r2SCAN+rVV10 predicts that B59N14H27 glass (density 2.428 g/cm³) (remark: a learned potential made the glass; the glass is under strong stress; the alloy has partly unmixed) has a vibrational specific heat (harmonic, T = 100 K) of 0.147 J g⁻¹ K⁻¹, a vibrational specific heat (harmonic, T = 150 K) of 0.346 J g⁻¹ K⁻¹, a vibrational specific heat (harmonic, T = 200 K) of 0.580 J g⁻¹ K⁻¹, a vibrational specific heat (harmonic, T = 250 K) of 0.821 J g⁻¹ K⁻¹, a vibrational specific heat (harmonic, T = 300 K) of 1.05 J g⁻¹ K⁻¹ and a vibrational specific heat (harmonic, T = 400 K) of 1.44 J g⁻¹ K⁻¹. r2SCAN+rVV10 predicts that 66.2SiO2-25Al2O3-8.8ZrO2 glass (mol%) (remark: a learned potential made the glass) has a vibrational specific heat (harmonic, T = 500 K) of 0.924 J g⁻¹ K⁻¹ and a vibrational specific heat (harmonic, T = 600 K) of 0.980 J g⁻¹ K⁻¹.